Calculations on In substituting for Pb (6-fold site) in Pb2STe (Pmc21) (1 in 16) with MS0 (remark: doubtful: it includes the strain energy of another functional's geometry) yield a substitution energy of 0.4 eV.
Calculations on a neutral Ta-on-V antisite in VHfTaC3 (P3m1) (24-atom cell, from the pure elements) with DFT-r2SCAN yield a formation energy of -0.4 eV.
With DFT-HSE06, we obtain for Pb3CdS2Se2 (11-20) (R-3m) (8.3 Å film) a mean distance to the nearest neighbour of 2.699 Å, a distance between the film's outermost nuclei of 6.643 Å and a shortest distance between two atoms of 2.527 Å.
Calculations on Zr_Ga in zinc blende GaSb (1 in 16) with DFT-r2SCAN yield a net spin moment of the cell of 0.926 μB and a largest spin moment on one atom of 0.512 μB.